DFT results

Task: estimate the MACE-MPA-0 (machine-learned potential) result for a freestanding sheet of hafnium(IV) selenide (both in-plane lattice constants changed by +2%).
Answer: total energy per atom referenced to zero strain 7.578 meV per atom and average in-plane stress σ2D (+ tensile, − compressive) 1.401 N/m

Q: What does WC give for LiPbBi (F-43m)?
A: The calculated VBM–CBM gap is 0.00 eV.

Task: estimate the DFT (PBEsol) result for Y2CrCoO6 (yttrium chromium cobalt oxide) (No. 187).
Answer: magnetic moment per atom 0.46 μB/atom

Task: estimate the DFT (PBE) result for FeCo4 intermetallic (No. 139) (uniaxial strain ∥ [100]: -2%).
Answer: magnetic moment per atom 1.76 μB/atom
Experiment gives unstrained Fe0.2Co0.8 (alloy) a saturation moment per atom of 1.95 μB.

Task: estimate the HSE06@PBE result for MgCdZnTe3 (magnesium cadmium zinc telluride) (No. 156).
Answer: calculated VBM–CBM gap 1.86 eV

Task: estimate the DFT (PBEsol) result for Zr2MoN3 (zirconium molybdenum nitride) (No. 164) (uniaxial strain ∥ [0001]: -2.4%).
Answer: cell parameter a 3.209 Å, lattice parameter c 7.389 Å, ρ_calc 8.074 g/cc, average nearest-neighbor distance 2.211 Å, minimum first-shell distance around Zr 2.216 Å and longest Zr–X distance (X = first-shell neighbor) 2.274 Å

Task: estimate the DFT (PBE) result for Pb4SSeTe2 (No. 25) (ε_biax = -1.6% in the (001) plane).
Answer: total energy per atom referenced to zero strain 4.382 meV per atom and mean in-plane stress (negative in compression) -1.401 GPa

Task: estimate the PBE+rVV10L result for Ta3W2Pt5 intermetallic (No. 123) (ε_biax = -0.75% in the (001) plane).
Answer: average volume per atom 15.8 Å^3/atom

Task: estimate the PBE+D3(BJ) result for Ga4TeSe2S (No. 156) (P3m1 chemical order, 25% hetero-pairs).
Answer: average electron effective mass 0.12 m_e

Task: estimate the PBE+D3(BJ) result for Pd3In4Sn intermetallic (No. 99).
Answer: average volume per atom 19.8 Å^3/atom

Task: estimate the PW91+SOC result for a sheet of InS.
Answer: CBM depth below vacuum 3.71 eV

Q: What does DFT (PBEsol) give for Mn2Fe2CoNi3 intermetallic (No. 99) (under an applied pressure of 5 GPa)?
A: The average volume per atom is 10.2 Å^3/atom.

Task: estimate the DFT-LDA result for CdCuV2O7 (cadmium copper vanadium oxide) (No. 5) (remark: doubtful).
Answer: average nearest-neighbor distance 1.752 Å, cell parameter a 6.427 Å, unit-cell edge length b 8.553 Å, lattice parameter c 4.899 Å and ⟨dNN⟩ (Cu site, 6-fold coordination) 2.042 Å

Task: estimate the SCAN result for hcp zinc metal (No. 194).
Answer: electronic DOS in a window of about ±0.2 eV centered on the Fermi energy 0.169 states/eV per atom and mean Fermi speed 14.93 10⁵ m/s

Q: What does DFT (PBE) give for Co3Ni2Si10 (C2/m)?
A: The cell parameter a is 12.61 Å, the unit-cell edge length b is 3.799 Å, the lattice parameter c is 9.321 Å, the ρ_calc is 4.918 g/cc, the average nearest-neighbor distance is 2.312 Å and the interaxial angle β in the conventional cell is 119.6 °.

Q: What does DFT (PBEsol) give for niobium dicarbide (No. 191)?
A: The electronic DOS in a window of about ±0.2 eV centered on the Fermi energy is 0.450 states/eV per atom, the mean Fermi speed is 8.198 10⁵ m/s, the free-carrier plasma energy averaged over all directions is 10.30 eV, the in-plane Drude plasma frequency is 10.17 eV, the Drude ħω_p (c-axis component) is 10.55 eV and the ρ0λ averaged over transport directions is 4.206 10⁻¹⁶ Ω m².